Simulation summary

| compound | system | method | remark | result |
|---|---|---|---|---|
| free pair of neutral beryllium atoms | CM-frame energies, classical scattering off the repulsive wall of the lowest electronic state found | scalar-relativistic Hartree-Fock | not checked against measurements | momentum transfer cross-section σ_mt at a collision energy of 100 eV 0.824 Å²; momentum transfer cross-section σ_mt at a collision energy of 300 eV 0.329 Å²; momentum transfer cross-section σ_mt at a collision energy of 1000 eV 0.0945 Å²; momentum transfer cross-section σ_mt at a collision energy of 3000 eV 0.0229 Å² |
| formation of HF and Si(OH)3(OOH) from H2O2 and SiF(OH)3 in aqueous solution | 1 M in pure H2O, no dissociation, no explicit solvent waters | ωB97M-V/C-PCM//B3LYP-D4 | checked against only a few measurements | ΔG_rxn at 25 °C 54.6 kJ/mol |